Simulation summary

neodymium oxide bromide (NdOBr) [Cmme, orthorhombic], +1.5% [100] uniaxial strain; DFT (PBEsol) (remark: doubtful: the gap is so narrow that the bands may be inverted); hole mass (harmonic mean over directions): 8.393 m_e
monoclinic rubidium tantalate; DFT (PBEsol) (remark: doubtful); hole mass (harmonic mean over directions): 5.359 m_e
Sn3S5Se [Cm, monoclinic]; PBE+D3(BJ) (remark: doubtful); hole mass (harmonic mean over directions): 0.812 m_e
Ge6STe5 [P1, triclinic], under biaxial strain of +1.5% in the (001) plane, other dimensions fixed; PW91; hole mass (harmonic mean over directions): 0.187 m_e
Mg2ZrHfS6 [R3, rhombohedral]; DFT (PBE); hole mass (harmonic mean over directions): 0.567 m_e
strontium aluminum niobate (Sr2AlNbO6) [P4/mmm, tetragonal], +0.75% [100] uniaxial strain; DFT (r2SCAN) (remark: doubtful); hole mass (harmonic mean over directions): 1.267 m_e
BaSrTi2O6 [Amm2], on the lattice of BaCaTi2O6; DFT (PBE) (remark: doubtful); hole mass (harmonic mean over directions): 1.238 m_e
HfSn3O8 [P-42m], at 6 GPa; DFT (r2SCAN); hole mass (harmonic mean over directions): 1.275 m_e
InGaAlAs3 [Cm, monoclinic]; DFT (r2SCAN); hole mass (harmonic mean over directions): 0.160 m_e
AgCu2Al3O6 [C2/m, monoclinic], -1.5% (001) biaxial strain; DFT (PBE); hole mass (harmonic mean over directions): 1.366 m_e
KBiHf2O6 [C2/m, monoclinic]; r2SCAN+D3(BJ); hole mass (harmonic mean over directions): 0.723 m_e
Ba4Zr3SnO12 [P4/mmm, tetragonal], +2% (001) biaxial strain; vdW-DF-cx; hole mass (harmonic mean over directions): 1.187 m_e
La2PbS4 [I-42d]; DFT (PBE) (remark: doubtful); hole mass (harmonic mean over directions): 0.995 m_e
LiLaMo2O8 [I-4, tetragonal], at 8 gigapascals; DFT (PBE) (remark: doubtful); hole mass (harmonic mean over directions): 1.957 m_e
tetragonal barium titanium oxide [P4mm, tetragonal], -0.8% [001] uniaxial strain; DFT (PBE) (remark: doubtful); hole mass (harmonic mean over directions): 1.226 m_e
Sc4GaN5 [R-3m, rhombohedral]; DFT (PBE); hole mass (harmonic mean over directions): 0.623 m_e